{"formula": "KSb0.25Nb0.75O3–Pb0.5Ba0.5SnO3 heterointerface, pseudomorphic on KSb0.25Nb0.75O3(001)", "xc": "a dielectric-dependent hybrid + SOC", "remark": "this method failed a lab check: barrier for electrons", "CBM of Pb0.5Ba0.5SnO3 relative to KSb0.25Nb0.75O3 [eV]": 0.208}
{"formula": "β-AlGa0.75In0.25O3–β-Ga1.75Al0.25O3 heterointerface, pseudomorphic on β-AlGa0.75In0.25O3(−201)", "xc": "a dielectric-dependent hybrid + SOC", "remark": "this method failed a lab check: barrier for holes", "VBM of β-AlGa0.75In0.25O3 relative to β-Ga1.75Al0.25O3 [eV]": -0.004}
{"formula": "Sr0.5Pb0.5Zr0.25Ti0.75O3/PbZrO3 on SrSnO3(001)", "xc": "a dielectric-dependent hybrid + SOC", "VBM of Sr0.5Pb0.5Zr0.25Ti0.75O3 relative to PbZrO3 [eV]": 0.074, "calculated E_g(Sr0.5Pb0.5Zr0.25Ti0.75O3) [eV]": 2.683, "calculated E_g(PbZrO3) [eV]": 3.392}
{"formula": "CdS0.4375Se0.3125Te0.25–GaSb heterointerface, pseudomorphic on GaSb(110)", "xc": "HSE06 + SOC", "remark": "this method failed a lab check: barrier for electrons", "CBM of GaSb relative to CdS0.4375Se0.3125Te0.25 [eV]": 0.568}